DFT results

r2SCAN gives SnGeSSe [R3m] a cell parameter a of 3.979 Å, a lattice parameter c of 21.62 Å, a density of 5.082 g/cm^3 and an average nearest-neighbor distance of 2.673 Å.
LDA predicts that Fe4STe3 [I4mm] (remark: doubtful: it includes the strain energy of another functional's geometry) has a formation energy of -0.1 eV atom⁻¹.